First-principles data

compound; case; theory; remark; result
the reaction Rh(CH2CHCH2)* → Rh* + CH2CHCH2* on Rh(100); -; RPBE//rev-vdW-DF2; an earlier saddle may be higher; activation barrier from the adsorbed reactant 0.35 eV
breakdown of CH3OH* into CH3* and OH* on an Mo(321) surface carrying a preadsorbed Cl layer of 7.2 atoms per nm²; cell cross-section 1.11 nm^2; optB88-vdW//rev-vdW-DF2; the same calculation in rev-vdW-DF2 missed its lab check on clean surfaces' barriers; "activation barrier from the adsorbed reactant 0.92 eV; reverse activation barrier from the separately adsorbed products 2.37 eV; energy of the transition state less that on the clean surface, both relative to the gas 0.23 eV"
reaction IrCp(CO)2* → Ir(CO)2* + (Cp)* on Ir(111) precovered with 5.0 O per nm²; cell cross-section 1.61 nm^2; RPBE//rev-vdW-DF2; "an adsorbate's ring lies on the surface, and has nearly left its metal; DFT didn't follow the whole path"; activation barrier from the adsorbed reactant 0.44 eV
CH3CH2I(ad) → CH2CH2I(ad) + H(ad) on Cp/Ru(0001) (Cp precoverage 1.9 × 10¹⁴ cm⁻²); cell cross-section 1.59 nm^2; RPBE//rev-vdW-DF2; "the saddle is mainly another motion than the bond's breaking; a reactant or product has no intact minimum; further bonds break past the saddle"; activation barrier from the adsorbed reactant 0.23 eV